AlCeTlS<sub>4</sub> in P2<sub>1</sub>/m by r²SCAN+rVV10 => average Bader volume of Tl 30.3 Å^3, average Bader volume of Ce 18.6 Å^3, average Bader volume of Al 4.8 Å^3, average Bader volume of S 29.6 Å^3
TlS2IO8 in C2/m by r2SCAN => heat of formation -1.1 eV atom⁻¹
InAgMg<sub>6</sub> in P-6m2 by r2SCAN => heat of formation -0.1 eV atom⁻¹
CdPd<sub>5</sub>P in P4/mmm by r2SCAN => C<sub>11</sub> 223 GPa, C<sub>12</sub> 164 GPa, C<sub>13</sub> 117 GPa, C<sub>33</sub> 237 GPa, C<sub>44</sub> 47.6 GPa, C<sub>66</sub> 101 GPa
Sc8SiTe4Se3 in R-3m by r2SCAN => Sc 3d electron count per atom (filled states) 1.9, occupied Sc 3d band centre relative to E<sub>F</sub> -2.84 eV, Si 3p electron count per atom (filled states) 3.4, occupied Si 3p band centre relative to E<sub>F</sub> -2.46 eV, Te 5s electron count per atom (filled states) 1.7, occupied Te 5s band centre relative to E<sub>F</sub> -12.51 eV
WNbSr<sub>2</sub>N<sub>5</sub> in Cmc2<sub>1</sub> by r²SCAN shifted to the HSE06 gap => RI at 589 nm (along a) 2.85, n<sub>b</sub>(589 nm) 2.72, refractive index n in the crystallographic c direction at λ = 589 nm 2.46
Al<sub>2</sub>CdSiO<sub>6</sub> in C2/c by r2SCAN => effective hole mass 16° away from the [10−1] direction 7.7 m_0, effective hole mass 10° away from the [101] direction 15 m_0, m*<sub>h</sub>,b 45 m_0
Ga<sub>4</sub>Cu<sub>2</sub>YCa in Amm2 by r2SCAN => smallest gallium–gallium separation d<sub>min</sub> 2.54 Å, shortest Cu–Ga bond length 2.57 Å, shortest Ca–Cu bond length 2.91 Å, shortest Y–Cu bond length 2.93 Å